1. rutile-type zirconia, (1 0 0) slab, 9.7-Å-thick slab: MS2 electron affinity (EA) 3.40 eV; vs expt.: ZrO2 (phase not stated): electron affinity 2.5 eV
2. WSSe (P3̄m1, no. 164), free-standing 2D crystal, 5 ML: GGA-PBE (remark: doubtful) electron affinity (EA) 3.53 eV
3. RbAuS (Cmcm, no. 63), (1 0 0) slab, 16.5-Å-thick slab: r²SCAN electron affinity (EA) 2.04 eV
4. LiAgTe (F4̄3m, no. 216), (1 1 0) slab, 6.9-Å-thick slab: HSE06@PBE electron affinity (EA) 3.43 eV